PZT 50/50 in Pmm2, no. 25, -0.75% (001) biaxial strain
functional: PBE
atomic volume: 14.5 Å^3/atom

Ta3WS8 in Imm2, +2.4% biaxial strain in the (010) plane
functional: PBE+D3(BJ)
atomic volume: 18.8 Å^3/atom

ordered PtSi$_{0.5}$Ge$_{0.5}$ in Pmc2$_{1}$, no. 26
functional: PBE
atomic volume: 16.2 Å^3/atom

Sn3GeS2Se6 in P-3m1
functional: PBE+D3(BJ)
atomic volume: 23.9 Å^3/atom